Computed values

r2SCAN with semicore states predicts that an O atom (bonded to 1 In, 1 Ga and 2 Zn at 1.85 to 2.14 Å) in InGaZnO4 quenched into the amorphous state at 270 K ps⁻¹ (non-defective cell, melt-quench realization 2) (remark: such values missed their lab check; a learned potential made the glass) has a quadrupole coupling C_Q of ¹⁷O of -3.64 MHz.